Computed values

AlCoTa2W6 [#10] was studied in DFT (r2SCAN), where its computed band gap equals 0.0 eV.

Within DFT (r2SCAN), AlBeFeNb(311) [#216] (spin polarisation off) (remark: may be polar) is found to have a surface energy of 2.8 J/m2.